formula	space group	system	method	ionization potential [eV]
H6KRhSr	F-43m	(110) facet, 10.8 Å thick film	rev-vdW-DF2	5.05
Pb3SSeTe	C2/m	(110) surface, 12.4 Å film	r²SCAN	4.80